Relaxed structures from a DFT study of the etch step (*Si)2SiBr2 + HBr(g) → (*Si)SiBr3 + *SiH (HBr breaking the Si-Si back bond; once the site has reacted with 1 Br2) on Si(100)-(2×1), with one Br on each dimer atom

They can include metastable forms and reference structures, such as a clean host or a free molecule. Learned potentials proposed many of the starting structures, and made any amorphous part.

A slab (Br11H17Si56), relaxed in r2SCAN+rVV10 with the first 32 atoms held:
84
Lattice="10.8715 0 0 0 10.8715 0 0 0 27.5" pbc="T T F"
H 0.806 0.806 6.004
H 6.24 0.804 6
H 1.912 1.912 6.004
H 7.349 1.914 6
H 3.524 3.524 6.004
H 8.958 3.522 6
H 4.63 4.63 6.004
H 10.067 4.632 6
H 0.804 6.24 6
H 6.242 6.242 6.004
H 1.914 7.349 6
H 7.348 7.348 6.004
H 3.522 8.958 6
H 8.959 8.959 6.004
H 4.632 10.067 6
H 10.066 10.066 6.004
Si 0 0 6.927
Si 5.436 0 6.927
Si 2.718 2.718 6.927
Si 8.154 2.718 6.927
Si 0 5.436 6.927
Si 5.436 5.436 6.927
Si 2.718 8.154 6.927
Si 8.154 8.154 6.927
Si 4.077 1.359 8.286
Si 9.513 1.359 8.286
Si 1.359 4.077 8.286
Si 6.795 4.077 8.286
Si 4.077 6.795 8.286
Si 9.513 6.795 8.286
Si 1.359 9.513 8.286
Si 6.795 9.513 8.286
Si 8.127 0.028 9.649
Si 5.463 2.688 9.63
Si 10.856 2.735 9.645
Si 8.156 5.431 9.631
Si 2.701 5.466 9.646
Si 0.01 8.146 9.637
Si 2.746 10.845 9.633
Si 5.425 8.149 9.669
Si 1.38 1.351 10.92
Si 4.102 4.077 10.905
Si 9.501 9.518 10.933
Si 9.485 4.092 11.031
Si 6.803 6.765 10.991
Si 6.769 1.353 11.084
Si 1.357 6.825 11.061
Si 4.082 9.517 11.069
Si 2.758 2.725 12.218
Si 0.03 10.857 12.239
Si 5.481 5.317 12.318
Si 8.137 8.19 12.291
Si 8.146 2.736 12.438
Si 10.806 5.494 12.401
Si 5.396 0.007 12.496
Si 2.714 8.178 12.475
Si 1.325 4 13.538
Si 9.566 1.305 13.636
Si 4.194 6.731 13.654
Si 3.993 1.461 13.774
Si 9.447 6.898 13.753
Si 6.826 9.482 13.8
Si 1.288 9.586 13.787
Si 6.776 4.03 13.882
Si 2.749 5.309 14.797
Si 0.431 2.288 14.853
Si 8.681 10.438 14.916
Si 2.125 0.587 14.951
Si 7.689 5.948 14.98
Si 5.939 7.61 14.959
Si 10.328 8.72 14.997
Si 5.511 2.511 15.307
Br 5.49 0.287 16.085
Br 1.656 6.522 16.257
Br 3.704 3.912 16.367
Br 10.825 3.136 16.853
Br 8.612 0.318 17.004
Br 8.406 5.915 17.082
Br 5.252 7.882 17.065
Br 2.31 0.242 17.158
Br 10.572 8.6 17.233
Br 6.623 3.103 17.252
H 2.476 8.729 18.535
Br 2.638 8.124 19.814

A slab (Br11H17Si56), relaxed in r2SCAN+rVV10 with the first 32 atoms held:
84
Lattice="10.8715 0 0 0 10.8715 0 0 0 27.5" pbc="T T F"
H 0.806 0.806 6.004
H 6.24 0.804 6
H 1.912 1.912 6.004
H 7.349 1.914 6
H 3.524 3.524 6.004
H 8.958 3.522 6
H 4.63 4.63 6.004
H 10.067 4.632 6
H 0.804 6.24 6
H 6.242 6.242 6.004
H 1.914 7.349 6
H 7.348 7.348 6.004
H 3.522 8.958 6
H 8.959 8.959 6.004
H 4.632 10.067 6
H 10.066 10.066 6.004
Si 0 0 6.927
Si 5.436 0 6.927
Si 2.718 2.718 6.927
Si 8.154 2.718 6.927
Si 0 5.436 6.927
Si 5.436 5.436 6.927
Si 2.718 8.154 6.927
Si 8.154 8.154 6.927
Si 4.077 1.359 8.286
Si 9.513 1.359 8.286
Si 1.359 4.077 8.286
Si 6.795 4.077 8.286
Si 4.077 6.795 8.286
Si 9.513 6.795 8.286
Si 1.359 9.513 8.286
Si 6.795 9.513 8.286
Si 8.127 0.028 9.648
Si 5.463 2.688 9.631
Si 10.857 2.735 9.644
Si 8.156 5.431 9.631
Si 2.701 5.465 9.646
Si 0.01 8.147 9.637
Si 2.746 10.846 9.633
Si 5.425 8.148 9.668
Si 1.381 1.352 10.921
Si 4.101 4.076 10.905
Si 9.501 9.517 10.933
Si 9.486 4.092 11.031
Si 6.804 6.766 10.992
Si 6.769 1.352 11.084
Si 1.356 6.823 11.061
Si 4.081 9.515 11.069
Si 2.757 2.726 12.221
Si 0.03 10.856 12.237
Si 5.481 5.316 12.315
Si 8.136 8.191 12.294
Si 8.147 2.736 12.437
Si 10.804 5.494 12.401
Si 5.396 0.005 12.496
Si 2.714 8.176 12.475
Si 1.322 4.003 13.539
Si 9.567 1.306 13.635
Si 4.193 6.726 13.653
Si 3.988 1.454 13.773
Si 9.447 6.899 13.755
Si 6.824 9.482 13.802
Si 1.288 9.586 13.785
Si 6.776 4.029 13.879
Si 2.747 5.308 14.802
Si 0.432 2.287 14.853
Si 8.682 10.437 14.913
Si 2.122 0.583 14.956
Si 7.687 5.947 14.978
Si 5.936 7.608 14.956
Si 10.33 8.72 15.001
Si 5.506 2.507 15.299
Br 5.491 0.288 16.089
Br 1.671 6.538 16.261
Br 3.668 3.883 16.365
Br 10.82 3.14 16.851
Br 8.613 0.329 16.999
Br 2.31 0.208 17.149
Br 8.402 5.911 17.082
Br 5.239 7.887 17.057
Br 6.608 3.121 17.245
Br 10.563 8.6 17.237
Br 2.514 8.294 19.686
H 2.929 8.026 21.019

A slab (Br11H17Si56), relaxed in r2SCAN+rVV10 with the first 32 atoms held:
84
Lattice="10.8715 0 0 0 10.8715 0 0 0 27.5" pbc="T T F"
H 0.806 0.806 6.004
H 6.24 0.804 6
H 1.912 1.912 6.004
H 7.349 1.914 6
H 3.524 3.524 6.004
H 8.958 3.522 6
H 4.63 4.63 6.004
H 10.067 4.632 6
H 0.804 6.24 6
H 6.242 6.242 6.004
H 1.914 7.349 6
H 7.348 7.348 6.004
H 3.522 8.958 6
H 8.959 8.959 6.004
H 4.632 10.067 6
H 10.066 10.066 6.004
Si 0 0 6.927
Si 5.436 0 6.927
Si 2.718 2.718 6.927
Si 8.154 2.718 6.927
Si 0 5.436 6.927
Si 5.436 5.436 6.927
Si 2.718 8.154 6.927
Si 8.154 8.154 6.927
Si 4.077 1.359 8.286
Si 9.513 1.359 8.286
Si 1.359 4.077 8.286
Si 6.795 4.077 8.286
Si 4.077 6.795 8.286
Si 9.513 6.795 8.286
Si 1.359 9.513 8.286
Si 6.795 9.513 8.286
Si 8.127 0.025 9.636
Si 5.446 2.695 9.639
Si 10.87 2.727 9.628
Si 8.155 5.428 9.627
Si 2.709 5.459 9.643
Si 0.026 8.129 9.633
Si 5.416 8.174 9.669
Si 2.74 10.848 9.664
Si 4.081 4.077 10.936
Si 9.512 9.51 10.897
Si 1.358 1.36 10.953
Si 9.513 4.081 10.995
Si 6.798 6.788 10.963
Si 6.769 1.35 11.066
Si 1.381 6.809 11.065
Si 4.076 9.514 11.124
Si 8.141 8.209 12.25
Si 0.019 10.811 12.24
Si 2.667 2.791 12.275
Si 5.495 5.349 12.29
Si 8.218 2.677 12.372
Si 10.804 5.486 12.376
Si 5.391 0.066 12.53
Si 2.756 8.094 12.53
Si 9.528 1.208 13.66
Si 1.212 4.032 13.67
Si 6.952 4.111 13.704
Si 9.497 6.946 13.689
Si 3.969 1.58 13.786
Si 4.178 6.575 13.773
Si 6.803 9.454 13.753
Si 1.345 9.579 13.762
Si 0.358 2.19 14.889
Si 7.779 5.98 14.917
Si 5.969 7.595 14.946
Si 2.166 0.573 14.959
Si 10.391 8.713 14.975
Si 8.626 10.33 14.959
Si 5.438 2.983 15.077
Si 2.718 5.149 15.053
Br 2.196 6.784 16.428
Br 5.85 1.388 16.521
Br 2.649 3.437 16.618
Br 5.454 4.748 16.584
Br 10.298 2.619 16.863
Br 8.637 5.662 16.947
Br 5.534 8.229 17.04
Br 2.556 10.828 17.066
Br 10.659 8.468 17.184
Br 8.354 10.628 17.151
H 0.826 5.551 18.367
Br 0.356 5.314 19.692

A slab (Br11H17Si56), relaxed in r2SCAN+rVV10 with the first 32 atoms held:
84
Lattice="10.8715 0 0 0 10.8715 0 0 0 27.5" pbc="T T F"
H 0.806 0.806 6.004
H 6.24 0.804 6
H 1.912 1.912 6.004
H 7.349 1.914 6
H 3.524 3.524 6.004
H 8.958 3.522 6
H 4.63 4.63 6.004
H 10.067 4.632 6
H 0.804 6.24 6
H 6.242 6.242 6.004
H 1.914 7.349 6
H 7.348 7.348 6.004
H 3.522 8.958 6
H 8.959 8.959 6.004
H 4.632 10.067 6
H 10.066 10.066 6.004
Si 0 0 6.927
Si 5.436 0 6.927
Si 2.718 2.718 6.927
Si 8.154 2.718 6.927
Si 0 5.436 6.927
Si 5.436 5.436 6.927
Si 2.718 8.154 6.927
Si 8.154 8.154 6.927
Si 4.077 1.359 8.286
Si 9.513 1.359 8.286
Si 1.359 4.077 8.286
Si 6.795 4.077 8.286
Si 4.077 6.795 8.286
Si 9.513 6.795 8.286
Si 1.359 9.513 8.286
Si 6.795 9.513 8.286
Si 8.127 0.025 9.636
Si 5.447 2.695 9.639
Si 10.869 2.729 9.628
Si 8.153 5.428 9.628
Si 2.708 5.46 9.643
Si 0.025 8.129 9.634
Si 5.416 8.174 9.669
Si 2.74 10.846 9.662
Si 1.356 1.357 10.948
Si 4.082 4.078 10.935
Si 9.511 9.51 10.898
Si 9.511 4.083 10.998
Si 6.8 6.79 10.964
Si 6.77 1.351 11.066
Si 1.379 6.809 11.065
Si 4.075 9.512 11.123
Si 0.015 10.814 12.24
Si 2.668 2.786 12.264
Si 5.496 5.354 12.291
Si 8.142 8.209 12.255
Si 8.216 2.68 12.376
Si 10.802 5.488 12.381
Si 5.391 0.065 12.527
Si 2.752 8.095 12.53
Si 9.523 1.208 13.664
Si 1.211 4.019 13.657
Si 6.951 4.119 13.708
Si 9.501 6.952 13.7
Si 3.972 1.581 13.778
Si 4.169 6.572 13.774
Si 6.8 9.453 13.753
Si 1.343 9.583 13.76
Si 0.36 2.185 14.888
Si 7.779 5.988 14.923
Si 5.96 7.593 14.941
Si 2.173 0.574 14.955
Si 2.711 5.131 15.04
Si 10.392 8.727 14.984
Si 8.617 10.331 14.963
Si 5.43 2.995 15.075
Br 2.081 6.733 16.397
Br 5.864 1.407 16.516
Br 2.672 3.41 16.595
Br 5.456 4.763 16.591
Br 10.298 2.62 16.863
Br 8.646 5.699 16.955
Br 5.513 8.24 17.038
Br 2.584 10.827 17.055
Br 10.696 8.539 17.195
Br 8.325 10.61 17.157
H 3.387 7.795 18.794
Br 2.785 8.346 19.96

A slab (Br11H17Si56), relaxed in r2SCAN+rVV10 with the first 32 atoms held:
84
Lattice="10.8715 0 0 0 10.8715 0 0 0 27.5" pbc="T T F"
H 0.806 0.806 6.004
H 6.24 0.804 6
H 1.912 1.912 6.004
H 7.349 1.914 6
H 3.524 3.524 6.004
H 8.958 3.522 6
H 4.63 4.63 6.004
H 10.067 4.632 6
H 0.804 6.24 6
H 6.242 6.242 6.004
H 1.914 7.349 6
H 7.348 7.348 6.004
H 3.522 8.958 6
H 8.959 8.959 6.004
H 4.632 10.067 6
H 10.066 10.066 6.004
Si 0 0 6.927
Si 5.436 0 6.927
Si 2.718 2.718 6.927
Si 8.154 2.718 6.927
Si 0 5.436 6.927
Si 5.436 5.436 6.927
Si 2.718 8.154 6.927
Si 8.154 8.154 6.927
Si 4.077 1.359 8.286
Si 9.513 1.359 8.286
Si 1.359 4.077 8.286
Si 6.795 4.077 8.286
Si 4.077 6.795 8.286
Si 9.513 6.795 8.286
Si 1.359 9.513 8.286
Si 6.795 9.513 8.286
Si 8.141 0.012 9.644
Si 5.453 2.719 9.639
Si 10.845 2.735 9.618
Si 0.044 8.135 9.639
Si 2.759 10.815 9.63
Si 8.129 5.441 9.659
Si 2.695 5.482 9.651
Si 5.422 8.144 9.662
Si 1.325 1.293 10.851
Si 4.075 4.105 10.93
Si 9.523 9.486 10.919
Si 6.779 1.359 11.045
Si 9.512 4.104 11.015
Si 6.737 6.772 11.039
Si 1.406 6.857 11.108
Si 4.084 9.466 11.088
Si 2.667 2.685 12.092
Si 0.025 10.827 12.247
Si 8.177 8.157 12.276
Si 8.171 2.729 12.383
Si 5.339 5.411 12.434
Si 10.857 5.487 12.385
Si 5.443 10.842 12.433
Si 2.76 8.189 12.623
Si 1.452 4.073 13.497
Si 3.917 1.383 13.557
Si 9.625 1.361 13.618
Si 6.809 4.104 13.722
Si 9.501 6.864 13.75
Si 6.986 9.575 13.728
Si 1.31 9.638 13.862
H 2.603 4.873 14.004
Si 4.233 6.854 14.025
Si 0.476 2.404 14.789
Si 5.306 2.689 14.831
Si 7.716 5.903 14.947
Si 2.129 0.714 14.961
Si 6.208 7.777 14.965
Si 10.348 8.681 14.997
Si 8.798 10.493 14.952
Br 5.995 1.085 16.185
Br 1.239 5.689 16.243
Si 3.251 6.579 16.216
Br 4.096 3.816 16.305
Br 2.982 8.774 16.423
Br 10.56 2.988 16.778
Br 8.831 0.18 17.119
Br 7.932 5.255 17.066
Br 6.356 8.461 17.089
Br 2.442 0.823 17.186
Br 10.421 8.232 17.183
Br 3.983 6.224 18.318

A slab (Br11H17Si56), relaxed in r2SCAN+rVV10 with the first 32 atoms held:
84
Lattice="10.8715 0 0 0 10.8715 0 0 0 27.5" pbc="T T F"
H 0.806 0.806 6.004
H 6.24 0.804 6
H 1.912 1.912 6.004
H 7.35 1.914 6
H 3.524 3.524 6.004
H 8.958 3.522 6
H 4.63 4.63 6.004
H 10.067 4.632 6
H 0.804 6.24 6
H 6.242 6.242 6.004
H 7.348 7.348 6.004
H 1.914 7.35 6
H 3.522 8.958 6
H 8.959 8.959 6.004
H 4.632 10.067 6
H 10.066 10.066 6.004
Si 0 0 6.927
Si 5.436 0 6.927
Si 2.718 2.718 6.927
Si 8.154 2.718 6.927
Si 0 5.436 6.927
Si 5.436 5.436 6.927
Si 2.718 8.154 6.927
Si 8.154 8.154 6.927
Si 4.077 1.359 8.286
Si 9.513 1.359 8.286
Si 1.359 4.077 8.286
Si 6.795 4.077 8.286
Si 4.077 6.795 8.286
Si 9.513 6.795 8.286
Si 1.359 9.513 8.286
Si 6.795 9.513 8.286
Si 8.142 0.013 9.644
Si 5.435 2.701 9.64
Si 8.211 5.395 9.631
Si 0.018 8.109 9.639
Si 5.419 8.18 9.618
Si 2.712 0.025 9.659
Si 0.01 2.732 9.661
Si 2.672 5.459 9.652
Si 4.048 4.079 10.931
Si 6.861 6.828 10.852
Si 9.539 9.501 10.919
Si 1.382 1.418 11.04
Si 6.794 1.374 11.045
Si 4.051 9.513 11.014
Si 9.561 4.07 11.088
Si 1.296 6.747 11.109
Si 5.469 5.487 12.095
Si 8.198 8.128 12.248
Si 10.869 10.849 12.274
Si 8.183 2.712 12.431
Si 2.743 2.815 12.436
Si 2.667 8.17 12.383
Si 5.425 10.854 12.383
Si 10.837 5.394 12.625
Si 4.082 6.706 13.499
Si 6.772 4.237 13.558
Si 6.793 9.399 13.619
Si 9.45 1.168 13.725
Si 4.05 1.345 13.721
Si 1.291 9.525 13.747
Si 9.388 6.843 13.864
Si 1.299 3.921 14.028
H 3.282 5.56 14.013
Si 5.468 2.844 14.829
Si 5.749 7.68 14.794
Si 2.251 0.438 14.946
Si 0.376 1.945 14.963
Si 7.439 6.026 14.962
Si 10.346 8.679 14.993
Si 8.533 10.228 14.951
Br 7.069 2.148 16.183
Si 1.574 4.898 16.223
Br 4.342 4.054 16.3
Br 2.477 6.902 16.271
Br 10.253 5.179 16.436
Br 5.165 8.47 16.782
Br 2.899 0.227 17.065
Br 10.557 1.794 17.084
Br 7.976 10.188 17.12
Br 7.33 5.709 17.185
Br 10.807 8.617 17.175
Br 1.932 4.139 18.315
